First-principles data

[PBE0-D3(BJ)/SMD//B3LYP-D4 with no outer waters] [Co(C2H3N3)(H2O)5]²⁺(aq) + C2H3N3(aq) ⇌ [Co(C2H3N3)2(H2O)4]²⁺(aq) + H2O, ligand, in any protonation state: 1,2,4-triazole (remark: the same calculation in ωB97M-V/SMD missed its lab check; the method's mean absolute error on like measurements is 8.8 log units): log stability constant (log₁₀ K) at 25 °C = -0.1
[ωB97M-V/SMD//B3LYP-D4 with 12 explicit outer waters] Cu(H2O)6²⁺ + Br⁻ = CuBr(H2O)4⁺ + 2 H2O (aqueous) (remark: this method missed its lab check; the method's mean absolute error on like measurements is 1.8 log units): log stability constant (log₁₀ K) at 25 °C = 1.2, standard reaction free energy ΔG° at 25 °C = -7.0 kJ mol⁻¹
[ωB97M-V/SMD//B3LYP-D4 with 12 explicit outer waters] aqueous complex formation ([Pb(H2O)6]^2+ + C2H2N3^- = [Pb(C2H2N3)(H2O)4]^+ + 2 H2O), ligand, in any protonation state: 1,2,4-triazole (remark: this method missed its lab check; the method's mean absolute error on like measurements is 1.8 log units): log stability constant (log₁₀ K) at 25 °C = 3.6, standard reaction free energy ΔG° at 25 °C = -20.4 kJ mol⁻¹
[r2SCAN-D4/SMD//B3LYP-D4 with no outer waters] aqueous equilibrium [Ce(H2O)9]⁴⁺ + C4H4O6²⁻ ⇌ [Ce(C4H4O6)(H2O)6]²⁺ + 3 H2O, ligand, in any protonation state: L-tartrate (remark: the same calculation in ωB97M-V/SMD missed its lab check; the method's mean absolute error on like measurements is 8.8 log units): log stability constant (log₁₀ K) at 25 °C = 25.9
[ωB97M-V/C-PCM//B3LYP-D4 with no outer waters] [Zn(H2O)6]²⁺(aq) + N2H4(aq) ⇌ [Zn(N2H4)(H2O)5]²⁺(aq) + H2O, ligand, in any protonation state: hydrazine (remark: the same calculation in ωB97M-V/SMD missed its lab check): log stability constant (log₁₀ K) at 25 °C = 3.6
[PBE0-D3(BJ)/SMD//B3LYP-D4 with 12 explicit outer waters] [Co(H2O)6]²⁺(aq) + C2H3N3(aq) ⇌ [Co(C2H3N3)(H2O)5]²⁺(aq) + H2O, ligand, in any protonation state: 1,2,4-triazole (remark: the same calculation in ωB97M-V/SMD missed its lab check; the method's mean absolute error on like measurements is 2.2 log units): log stability constant (log₁₀ K) at 25 °C = 2.4
[r2SCAN-D4/SMD//B3LYP-D4 with no outer waters] aqueous equilibrium [Ce(H2O)9]⁴⁺ + C3H2O4²⁻ ⇌ [Ce(C3H3O4)(OH)(H2O)6]²⁺ + 2 H2O, ligand, in any protonation state: malonate (remark: the same calculation in ωB97M-V/SMD missed its lab check; the method's mean absolute error on like measurements is 8.8 log units): log stability constant (log₁₀ K) at 25 °C = 29.0
[LC-ωPBE-D3(BJ)/SMD//B3LYP-D4 with no outer waters] conversion of [Ca(H2O)9]²⁺ to dissolved [Ca(C4H4O6)(H2O)5] in water with uptake of one C4H4O6²⁻ and loss of 4 H2O, ligand, in any protonation state: L-tartrate (remark: the same calculation in ωB97M-V/SMD missed its lab check; the method's mean absolute error on like measurements is 8.8 log units): log stability constant (log₁₀ K) at 25 °C = 11.7
[PBE0-D3(BJ)/SMD//B3LYP-D4 with 12 explicit outer waters] aqueous complex formation ([Pb(H2O)6]^2+ + NO3^- = [Pb(NO3)(H2O)4]^+ + 2 H2O), ligand, in any protonation state: nitrate (remark: the same calculation in ωB97M-V/SMD missed its lab check; the method's mean absolute error on like measurements is 2.2 log units): log stability constant (log₁₀ K) at 25 °C = -0.3
[ωB97M-V/SMD//B3LYP-D4 with no outer waters] the aqueous equilibrium [RhCl(H2O)5]²⁺ + Cl⁻ ⇌ [RhCl2(H2O)4]⁺ + H2O (remark: this method missed its lab check; the method's mean absolute error on like measurements is 8.1 log units): log stability constant (log₁₀ K) at 25 °C = 13.4, standard reaction free energy ΔG° at 25 °C = -76.7 kJ mol⁻¹
[r2SCAN-D4/SMD//B3LYP-D4 with no outer waters] the aqueous equilibrium [Zn(H3SiO4)(H2O)5]⁺ + H3SiO4⁻ ⇌ [Zn(H3SiO4)2(H2O)3] + 2 H2O, ligand, in any protonation state: silicate (remark: the same calculation in ωB97M-V/SMD missed its lab check; the method's mean absolute error on like measurements is 8.8 log units): log stability constant (log₁₀ K) at 25 °C = 9.1
[r2SCAN-D4/SMD//B3LYP-D4 with 12 explicit outer waters] the aqueous equilibrium [Ru(NH3)2(H2O)4]²⁺ + NH3 ⇌ [Ru(NH3)3(H2O)3]²⁺ + H2O (remark: the same calculation in ωB97M-V/SMD missed its lab check; the method's mean absolute error on like measurements is 1.9 log units): log stability constant (log₁₀ K) at 25 °C = 6.6